At the MACE-MPA-0 (machine-learned potential) level, NiCoFe₂ (110) (space group P4/mmm, no. 123) (t_film = 6.2 Å) shows a surface energy of 2.1 J/m2.
According to DFT (PBEsol), CSi₇ (112̄0) (space group R3m, no. 160) (t_film = 7.3 Å) has a surface energy of 1.1 J/m2.
According to LAK, the (110) surface of rock-salt LiCl (space group Fm-3m) (3.6 Å film) (remark: doubtful: it includes the strain energy of another functional's geometry) has a surface energy of 0.3 J/m2.
According to DFT (PBEsol), PdLi (112̄0) (space group P6̄m2, no. 187) (t_film = 9.6 Å) has a surface energy of 1.3 J/m2.